Calculations on Sc4PSe3 [Cmmm] with r2SCAN yield a mean Bader atomic volume of scandium of 11.2 Å3, a mean Bader atomic volume of phosphorus of 27.7 Å3 and a mean Bader atomic volume of selenium of 29.2 Å3.
Calculations on HfTi3Se [Pnma] with r2SCAN yield a mean Bader atomic volume of hafnium of 20.7 Å3, a mean Bader atomic volume of titanium of 15.2 Å3 and a mean Bader atomic volume of selenium of 21.8 Å3.
With r2SCAN, we obtain for Sr3Au3Zn2 [Cmcm] a mean Bader atomic volume of strontium of 20.5 Å3, a mean Bader atomic volume of gold of 33.8 Å3 and a mean Bader atomic volume of zinc of 19.8 Å3.
Calculations on Li2AlO(BO3) [P21/c] with r2SCAN yield a mean Bader atomic volume of lithium of 3.1 Å3, a mean Bader atomic volume of aluminum of 3.5 Å3, a mean Bader atomic volume of boron of 1.6 Å3 and a mean Bader atomic volume of oxygen of 17.4 Å3.
Calculations on AgInSe2 [P3m1] with r²SCAN+rVV10 yield a mean Bader atomic volume of silver of 23.3 Å3, a mean Bader atomic volume of indium of 22.5 Å3 and a mean Bader atomic volume of selenium of 32.8 Å3.
Calculations on ScHfW4 [F-43m] with r2SCAN yield a mean Bader atomic volume of scandium of 10.7 Å3, a mean Bader atomic volume of hafnium of 15.0 Å3 and a mean Bader atomic volume of tungsten of 20.9 Å3.
With r2SCAN, we obtain for CsAgPdF6 [P312] a mean Bader atomic volume of cesium of 37.8 Å3, a mean Bader atomic volume of silver of 21.4 Å3, a mean Bader atomic volume of palladium of 10.5 Å3 and a mean Bader atomic volume of fluorine of 16.1 Å3.
Calculations on PtSnGe [F-43m] with r2SCAN yield a mean Bader atomic volume of platinum of 23.4 Å3, a mean Bader atomic volume of tin of 19.7 Å3 and a mean Bader atomic volume of germanium of 18.4 Å3.